When TiW3 (space group Fm-3m, cubic) (compare: mixture) is calculated with RPBE against the same mixture relaxed again, the RPBE reaction energy for formation from the competing phases is 29 meV atom⁻¹.
When Sc3RhSi3 (space group Pnma, orthorhombic) (compare: mixture) is calculated with RPBE against the same mixture relaxed again, the RPBE reaction energy for formation from the competing phases is -13 meV atom⁻¹.
We ran RPBE against the same mixture relaxed again on LaPdSb2 (space group P4/nmm, tetragonal) (compare: mixture) and found that its RPBE reaction energy for formation from the competing phases is -3 meV atom⁻¹.
When Nb3Cr3C (space group Fd-3m, cubic) (compare: mixture) is calculated with RPBE against the same mixture relaxed again, the RPBE reaction energy for formation from the competing phases is 19 meV atom⁻¹.
When Ce4Ni3Pt (space group Pmm2, orthorhombic) (compare: mixture) is calculated with RPBE against the same mixture relaxed again, the RPBE reaction energy for formation from the competing phases is 41 meV atom⁻¹.
We ran RPBE against the same mixture relaxed again on BaPd2P4 (space group I4/mmm, tetragonal) (compare: mixture) and found that its RPBE reaction energy for formation from the competing phases is 22 meV atom⁻¹.
When YCoAl2 (space group Cmcm, orthorhombic) (compare: mixture) is calculated with RPBE against the same mixture relaxed again, the RPBE reaction energy for formation from the competing phases is -25 meV atom⁻¹.
We ran RPBE against the same mixture relaxed again on Lu2W3O12 (space group Pbcn) (compare: mixture) and found that its RPBE reaction energy for formation from the competing phases is -165 meV atom⁻¹.
When Li8Ag5 (space group I-43m) (compare: mixture) is calculated with RPBE against the same mixture relaxed again, the RPBE reaction energy for formation from the competing phases is -5 meV atom⁻¹.
When Mg4NiCu (space group P6222, hexagonal) (compare: mixture) is calculated with RPBE against the same mixture relaxed again, the RPBE reaction energy for formation from the competing phases is -2 meV atom⁻¹.
We ran RPBE against the same mixture relaxed again on Mo2BC (space group Cmcm) (compare: mixture) and found that its RPBE reaction energy for formation from the competing phases is 49 meV atom⁻¹.
When LaCoSb2 (space group P4/nmm) (compare: mixture) is calculated with RPBE against the same mixture relaxed again, the RPBE reaction energy for formation from the competing phases is 47 meV atom⁻¹.